Simulation summary

1. AgAuInAlTe4 (I-4, No. 82): HSE06+D3 ΔH_f -0.30 eV atom⁻¹
2. (110)-oriented La3CuO6 surface (P2/m, No. 10): r2SCAN+U surface energy 0.80 J/m^2